When a surface Hf atom (bonded to 5 O and H; 0.8 Å below the adsorbate-free surface's top heavy atom; one of 2 alike) beside reacted trisilylamine (split into H8NSi3 (on Hf and O) and H (on Hf)) on bare monoclinic-phase HfO2 (001) substrate (θ = 0.95 nm⁻²) is calculated with HSE06 ΔSCF on r2SCAN+rVV10 geometries (remark: its lab check passed, but had no case like this; the surface is metastable, as it has a lower form; other products may be lower; less sure for a transition metal in a compound), the Hf 4f7/2 binding energy shift relative to the substrate peak is 0.02 eV.

When a Hf atom (in C12H28HfO4; bonded to 4 O, and to O of the surface) of reacted Hf(OiPr)4 (split into C9H21HfO3 (on O) and C3H7O (on Si)) on amorphous SiO2 bearing 4.1 OH groups per square nanometer (θ = 0.34 nm⁻²) is calculated with HSE06 ΔSCF on r2SCAN+rVV10 geometries (remark: not checked against measurements; one small patch, and a learned potential made the glass; the surface is metastable, as it has a lower form; other products may be lower; less sure for a transition metal in a compound), the core-level Hf 4f7/2 binding-energy shift (relative to Hf bonded to 4 O in gaseous Hf(OiPr)4) is 0.08 eV.